[r2SCAN+rVV10] α-cristobalite SiO₂(101) surface with 4.9 single silanol groups per nm², band of the bend of OH bonded to Si (mixed with the Si-O stretch of OH bonded to Si; motion of the slab's own bonds; one mode per cell) at the reacting site before the step O-SiMe3* + SiH2(NEt2)2 → O-SiH2(NEt2)* + SiMe3(NEt2) (earlier: SiMe3(NMe2) binds at O-H and loses NMe2 as HNMe2), 1.6 nm² surface cell (remark: not checked against measurements): infrared intensity I_⊥ (per cell, field perpendicular to the surface plane) = 1.2 km/mol